{"compound": "Ir(111) with a quarter monolayer of O adsorbed at fcc hollows in a (2×2) pattern", "system": "Si atom (bonded to 4 Br, and to O and Ir of the surface) of intact adsorbed SiBr4, at a coverage of 0.98/nm²", "method": "r2SCAN+rVV10", "remark": "at best metastable, as a reacted form is lower", "Si-Br bond length (min) [Å]": 2.24, "longest Si–Br bond length [Å]": 2.52, "Si–O bond length to the surface [Å]": 1.71, "Si–Ir bond length to the surface [Å]": 2.45, "height above the topmost non-hydrogen atom of the adsorbate-free surface [Å]": 1.2}